DFT results

formula; space group; system; method; remark; result
N occupying the oxygen site in amorphous 5:1:6 In-Ga-Zn oxide; -; O site with d(O–Zn) = 1.99, 2.12 Å and d(O–In) = 2.05, 2.31 Å in the defect-free cell, εF at CBM, μ = ½E(N2) and ½E(O2); HSE; "a learned potential made the glass; not checked against measurements, and a related check on crystals missed; one site in one model"; "ΔEf (charge +1) 5.57 eV; ΔEf (charge -1) 4.41 eV"
polar orthorhombic (Pca21) Hf0.75Zr0.25O2 with Sr on 3.12% of the cation sites and compensating vacancies on 1.56% of the O sites; -; stress-free, one quasi-random Hf23Zr8SrO63 cell; GGA-PBEsol; not checked against measurements; "Hill bulk modulus, BH 207 GPa; Hill-averaged shear modulus 103 GPa"
Si-terminated tetragonal MoSi2(112) with one Mo atom 3.1 Å below the surface replaced by O; -; oxygen relaxes away from the ideal site; rev-vdW-DF2; -; "O z-coordinate relative to the top atoms of the clean slab (positive towards vacuum) -2.37 angstrom; O offset from the lattice site 1.28 angstrom; O–Si NN distance 1.80 angstrom; net Bader charge of O -1.70 e; maximum atomic displacement d_max in the host 0.46 angstrom"
monoclinic HfO2; P21/c; interstitial C, net spin 0 μB at charge 0 and 1 μB at charge -1, in a metastable form at charge 0; HISS; "a lower electronic state was found; one charge is never the lowest (negative U); the host also self-traps holes; such barriers missed their lab check, and real ones can be far lower"; Marcus hole-capture barrier, q = -1 1.22 eV
substrate-free alpha-Ga2O3 film (R-3c corundum) with (01-12) orientation and 4 layers of cations; -; clean slab, indexed to a 5.0 × 5.0 × 13.4 Å bulk cell; r2SCAN+rVV10; this method missed its lab check; "cation interlayer relaxation Δd_1,2 vs. bulk (counted from the surface inward, top and bottom averaged) -12.1 %; cation interlayer relaxation Δd_2,3 vs. bulk (counted from the surface inward, top and bottom averaged) 6.2 %"
gas-phase reaction LaCp3 + H2O → LaCp2(OH) + CpH; -; -; transition-state theory on CCSD(T)//PBE0-D3(BJ); "not checked against measurements; the saddle lies below the separated products; the barrier from the reactants' complex may be much higher"; "decadic logarithm of the rate per molecule (s⁻¹) at T = 200 °C with 100 Pa of the co-reactant -1.1; decadic logarithm of the rate per molecule (s⁻¹) at T = 300 °C with 100 Pa of the co-reactant -0.4; decadic logarithm of the rate per molecule (s⁻¹) at T = 400 °C with 100 Pa of the co-reactant 0.2"
N on O's site in a stack of amorphous SiO2 between Pt(111) electrodes; -; 1.3 angstrom from the electrode's outer atomic plane at interface no. 1, bonding partners 2 Pt and 1 Si, 9.9×10¹³ per square centimetre; LAK; "one site in one model; run without spin"; "Bader charge transfer from defect to electrode, in electrons gained by the electrode -0.02; net atomic charge of N from Bader analysis -1.33 e"
Ir(111) with a quarter monolayer of O adsorbed at fcc hollows in a (2×2) pattern; -; Zr atom (bonded to 4 Cl, and to O and Ir of the surface) of intact adsorbed ZrCl4, coverage = 0.98/nm2; r2SCAN on r2SCAN+rVV10 geometries; -; "ground-state QTAIM charge of Zr 2.35 e; Q_Bader of Zr (final state, incl. core-hole charge) 2.12 e; adsorbate's uptake of Bader electrons in response to core ionisation (overstates the charge transfer) 0.95"
bare W(110) surface; -; ordered monolayer of the phosphonic acid C8H19O3P (R-PO(OH)2 → RPO3H* + ½ H2, R = octyl), 4.04 molecules per square nanometre, with 2 in the computational cell; optB88-vdW on rev-vdW-DF2 geometries; "this kind of calculation missed its lab check; such changes were mostly too negative; noisy by about 0.05 eV"; Φ_coated − Φ_uncoated -2.88 eV
4H-silicon carbide; -; complex of a C interstitial and interstitial N, 4H polytype, charge 0, spin 1/2, about C1 symmetry, nucleus: N with 1 C at 1.43 Å and 2 Si at 1.65 to 1.72 Å, part of the defect, 2.22 Å from the atom with the most spin; PBEsol on HSE06 geometries; "this charge is never the stable one; the sign means little, as η is near 1"; ¹⁴N quadrupole coupling constant e²qQ/h 2.68 MHz
diamond cubic silicon; -; Co on a lattice site, charge -1, spin 1, about Cs symmetry, nucleus: Co with 4 Si at 2.31 to 2.33 Å, part of the defect and with the most spin; PBEsol on HSE06 geometries; "transition-metal guests' couplings missed their lab check; the orbital term is left out, and may be large"; "⁵⁹Co Fermi contact coupling constant -24.3 MHz; ⁵⁹Co anisotropic HFCC T (A∥ = a_iso + 2T) -23.3 MHz"
t-ZrO2 (110) slab in vacuum (P42/nmc, 6 cation layers); -; indices for (a, b, c) = (3.6, 3.6, 5.2) Å, 4 H2O(ads) per 26 Å² on each side; PBEsol on r2SCAN+rVV10 geometries; not checked against measurements; "formation energy relative to monoclinic P21/c bulk and gas-phase H2O at 0 K -239.5 meV per cation; parent bulk phase energy with the monoclinic (P21/c) bulk set to zero 78.7 meV per cation"
aqueous reaction of water with the SiO2 model cluster Si(OSiH3)2Cl-OSiH3 that breaks the Si–O bond; -; 3 additional explicit water molecules, pure water, associative mechanism; r2SCAN-D4/SMD//B3LYP-D4; "this method missed its lab check; in ωB97M-V/SMD it lies below a neighboring minimum, so is no barrier from that side"; ΔG(separated reactants → H-transfer TS3) at 25 °C 49.4 kJ/mol
bare NiSi(010), in the setting Pnma, whose b is the shortest axis; -; etch step CCl4(g) → CCl2 (on 2 Ni) + 2 Cl (each on 1 Si), where the CCl2 is held only through its Cl, with no bond from its C to the surface (CCl4 breaking its C-Cl bond), 1.13 nm² cell; RPBE//r2SCAN+rVV10; "not checked against measurements; a far lower form of the product probably exists; a structure isn't fully relaxed; the surface is metastable, as it has a lower form"; reverse activation energy 1.23 eV
gaseous Mo(iPrCp)2H; -; name: hydridobis(isopropylcyclopentadienyl)molybdenum; ωB97M-V//ωB97X-D3(BJ); "not checked against measurements; a ground state's spin is unsure"; adiabatic ionisation energy to the rearranged cation 5.80 eV
one Co atom on free-standing pristine graphene sheet under 2% biaxial tension; -; -; r2SCAN+rVV10; this method missed its lab check; "Eb at the lowest-energy site, relative to the free atom (positive = bound) 0.98 eV; energy of the transition state for crossing the sheet, with the free atom as zero 5.65 eV; energy relative to bulk Co at its deepest site 3.92 eV; saddle-point energy for Co permeation through the sheet, relative to bulk Co 10.54 eV"
bare Cu(111) surface; -; ordered monolayer of the phosphonic acid C18H39O3P (R-PO(OH)2 → RPO3H* + ½ H2, R = octadecyl); rev-vdW-DF2; "not checked against measurements; a small difference, which magnifies errors"; "grafting energy per additional molecule between grafting densities of 3.64 and 4.55 nm⁻² (negative = favourable) -2.7 eV; grafting energy per additional molecule between grafting densities of 4.55 and 5.21 nm⁻² (negative = favourable) -2.9 eV"
TiI3/C54-TiSi2(131) (Si/Ti-terminated, axis convention a < b < c); -; -; detailed balance with unit sticking on rev-vdW-DF2; this method missed its lab check on binding energies; "lg(k_des/s⁻¹) at T = 200 °C -30.2; lg(k_des/s⁻¹) at T = 300 °C -21.8; lg(k_des/s⁻¹) at T = 400 °C -15.9"
polar orthorhombic (Pca21) HfO2 with La on 6.25% of the cation sites and Nb on 6.25% of the cation sites; -; stress-free, one quasi-random Hf28La2Nb2O64 cell, single domain, axis 1 the long one and 3 along the polarization as counted from fluorite; HSE; not checked against measurements; "e33 piezoelectric coefficient -1.50 C/m²; e31 piezoelectric coefficient -2.40 C/m²; e32 piezoelectric coefficient -1.54 C/m²; e15 piezoelectric coefficient -0.38 C/m²; e24 piezoelectric coefficient 0.57 C/m²"
one K atom on free-standing monolayer 1H-MoS2 with a vacancy of one Mo and all its six S neighbours; -; -; r2SCAN+rVV10; "this method missed its lab check; the empty opening is metastable"; "Eb at the lowest-energy site, relative to the free atom (positive = bound) 3.56 eV; energy of the transition state for crossing the sheet, with the free atom as zero -1.94 eV; energy relative to bulk K at its deepest site -2.64 eV; saddle-point energy for K permeation through the sheet, relative to bulk K -1.02 eV; energy relative to an adatom on the pristine sheet at its deepest site -1.62 eV; energy relative to an adatom on the pristine sheet at the transition state for passing through 0.00 eV"
zircon-type hafnium silicate; -; N at the O position, charge +2, spin 1/2, about C1 symmetry, nucleus: Si with 3 O at 1.59 to 1.60 Å and 1 N at 1.84 Å, 1.84 Å from the atom with the most spin; HSE; "a lower, rearranged state exists; the isotropic part lacks core polarization"; "eigenvalue of A(²⁹Si) closest to zero 22.1 MHz; middle principal silicon-29 HFC value by magnitude 22.3 MHz; ²⁹Si principal hyperfine coupling constant of largest magnitude 22.6 MHz"
CHC(a) → C2(a) + H(a) on the Mo(321) facet; -; -; optB88-vdW//rev-vdW-DF2; not checked against measurements; energy of reaction with all species adsorbed separately -0.24 eV
clean AlN(10-10) surface; -; O atom (bonded to C) of intact adsorbed CO, coverage = 1.08/nm2; r2SCAN ΔSCF on r2SCAN+rVV10 geometries; not checked against measurements; O 1s CLS in the initial-state approximation, relative to O bonded to C in isolated CO molecules 0.44 eV
the reaction RhCl(CO)2* → RhCl(CO)* + CO* on Al/Rh-terminated RhAl(110); -; -; optB88-vdW//rev-vdW-DF2; this method puts whole depositions too far uphill; energy of reaction with all species adsorbed separately -0.70 eV
CHNH adsorbed on the ScSi (010) face terminated by scandium and silicon (c axis shortest, b axis longest); -; -; optB88-vdW//rev-vdW-DF2; the same calculation in rev-vdW-DF2 missed its lab check; E_f [CH4(g)/NH3(g)/H2(g) reference] 0.93 eV
otherwise adsorbate-free Si(001) 2×1 surface with one Ge atom in the subsurface directly under the adsorption site; -; reaction Cl* + H* → HCl(g) (recombinative desorption) at the two atoms of one dimer (Si-Cl and Si-H), 2.36 nm² supercell; r2SCAN+rVV10; not checked against measurements; "E_rxn to fully separated products 2.94 eV; ΔEr to the adsorbed product state, prior to desorption 2.87 eV; product desorption energy 0.07 eV"
Ta2Si (ditantalum silicide); No. 140; Ta randomly substituted for Si, mean over directions with stationary atoms, defect-to-lattice-site ratio 6.2:100, or 19% of the silicon positions; LDA + Kubo-Greenwood on PBEsol geometries; "not checked against measurements; spin-orbit coupling, which is left out, would probably raise it; many defects may have changed form on relaxing"; "residual electrical resistivity 127 uOhm cm; specific residual resistivity of the defects ρ0/c 21 μΩ cm per % of sites"
gas-phase reaction HN(CH3)2 + cyclo[OSiH2OSiH2OSiH2OSiH2] → CH3N(CH3)SiH2OSiH2OSiH2OSiH2OH; -; "second reactant: a molecular model of a siloxane ring of four Si; surface modeled: silica"; ωB97X-D3(BJ); -; "H···N distance for the cleaved bond in the product 1.86 angstrom; Mayer bond order of the broken H-N bond in the product 0.07; new H–O bond length in the product 0.98 angstrom; H–O Mayer bond order in the product (new bond) 0.88; new Si–N bond length in the product 1.73 angstrom; Si–N Mayer bond order in the product (new bond) 1.03"
one N2 molecule on free-standing monolayer 1H-MoS2 with one S vacancy in the upper face; -; -; RPBE-D3(0) on r2SCAN+rVV10 geometries; r2SCAN+rVV10 missed its lab check on the few such cases measured; adsorption energy (in its physisorption well on the upper side, negative if bound) -0.156 eV
amorphous In-Ga-Zn-O (In:Ga:Zn = 2:2:1); -; "Zn atom (with a share of the trapped electrons; neighbours O at 2.03, 2.10 and 2.18 Å; nearest metal Ga at 2.50 Å; 4.5 Å from the defect) at interstitial H (charge -1; as a hydroxyl; nearest metals Zn at 2.5 Å, In at 2.7 Å, In at 2.8 Å, Ga at 2.9 Å and Zn at 2.9 Å)"; r2SCAN ΔSCF; "not checked against measurements; a learned potential made the glass; it may ionize in a larger cell; metals trap two of the electrons, and in HSE06 such forms are almost never as stable as charge +1; includes a lasting rearrangement of the glass; without the cell's charged background, about 0.2 eV higher per unit of positive charge"; Zn 2p BE shift vs. mean Zn BE of the defect-free film -0.19 eV
(0001)-oriented α-Al2O3 with a hydroxylated surface, 15.3 bridge-bonded OH per nm²; -; "reaction O-H* + O-MoCl4* → (O)2MoCl3* + HCl (later ligand exchange; following O-H* + MoCl5 → O-MoCl4* + HCl; the grafted Mo is bonded to one O of the surface), 1.37 nm² supercell"; r2SCAN+rVV10; "not checked against measurements; other bonds change too"; "E_rxn to fully separated products 0.56 eV; ΔEr to the adsorbed product state, prior to desorption -0.22 eV; product desorption energy 0.78 eV"
a-SiO2 (4.1 OH/nm²); -; ethanethiol adsorbed, surface cell area 1.45 nm²; rev-vdW-DF2//r2SCAN+rVV10; "not checked against measurements; one patch of a glass that a learned potential made; the slab has a lower form"; molecular adsorption energy, E(surface + molecule) − E(surface) − E(molecule) -0.80 eV